Calculated properties

Calculations on Hf2 Se7 Te3 Zr3 in Cm, #8 with HSE06+D3(BJ) yield a computed Eg^dir of 0.353 eV.
With hybrid DFT (HSE06), we obtain for a (112̄0)-oriented Al3 In1 P2 Sb2 surface in P3m1, #156 (slab thickness = 8.3 Å) a computed Eg^dir of 1.937 eV.